When the band of the antisymmetric deformation of NH3 bonded to Al (mixed with the scissor of NH2 bonded to Al; 7 modes per cell) on AlN(0001) with three NH₂ and one NH₃ per four surface Al atoms (one adsorbate on each) (1.0 nm² supercell) is calculated with DFT (PBEsol) (remark: not checked against measurements; the slab has an unscreened polarization field; rough, from few k-points), the total in-plane IR intensity per cell (both components added) is 27 km/mol.

When anatase TiO₂ co-doped with 1 Ga and 1 Sb on Ti sites per 8 formula units (lowest-energy configuration found, relaxed to zero stress, space group P4̄2m, parent anatase axes with a ≤ b) is calculated with DFT-LDA (remark: the same calculation in PBEsol on the r2SCAN+rVV10 structure missed its lab check), the high-frequency dielectric constant along a is 6.11, the ε_∞ (E ∥ b) is 6.11 and the electronic (ion-clamped) permittivity along c is 5.67.

When one H2 molecule in amorphous BN with sp² bonding (in a ring of 8 B and 8 N atoms at the bottleneck of a single cell, with a closest contact of 2.16 Å (H–B), centered 2.03 Å from the nearest atom in the unperturbed amorphous structure) is calculated with transition-state theory on r2SCAN+rVV10 (remark: not checked against measurements; the glass is a bond-switching model; for the intact gas, which may also react with the glass; uncertain by an order of magnitude or more; a real film may be far more permeable), the log10(P in mol/m/s/Pa) for the given cell, dilute-gas regime, 25 °C is -23.1, the log10(P in mol/m/s/Pa) for the given cell, dilute-gas regime, 200 °C is -19.4 and the log10(P in mol/m/s/Pa) for the given cell, dilute-gas regime, 400 °C is -17.5.

When the reaction SbClBr(g) + e⁻ → SbCl⁺(g) + Br⁻(g) + e⁻ is calculated with CCSD(T)//ωB97X-D3(BJ) (remark: not checked against measurements), the thermodynamic threshold energy at 0 K is 7.72 eV.